one He atom on free-standing monolayer H-phase MoSe₂ with a single Se → O substitution in the upper Se layer by HSE06-D3(BJ) on r²SCAN+rVV10 geometries (remark: r2SCAN+rVV10 missed its lab check on the few such cases measured; partly strain, at r2SCAN+rVV10's lattice constant) => energy of the penetration transition state with respect to the free gas 4.73 eV, translocation barrier from the upper-side physisorption well 4.76 eV
one Xe atom on a free-standing graphene sheet with the six carbons of one ring removed by rev-vdW-DF2 on r²SCAN+rVV10 geometries (remark: r2SCAN+rVV10 missed its lab check on the few such cases measured; partly strain, at r2SCAN+rVV10's lattice constant) => energy of the penetration transition state with respect to the free gas 0.16 eV, permeation barrier height E(TS) − E(physisorbed) 0.32 eV